Computed values

## gallium(III) nitride, substitutional Mn impurity at the Ga site neighboring F at an interstitial site, charge -1, spin 2, about Cs symmetry, nucleus: Ga with 4 N at 1.94 to 1.95 Å, 3.19 Å from the atom with the most spin, mean of 2 alike
PBEsol on HSE06 geometries results
quadrupole coupling eQVzz/h of ⁶⁹Ga: 2.08 MHz
net spin on the atom (in its Voronoi cell): 0.012 electrons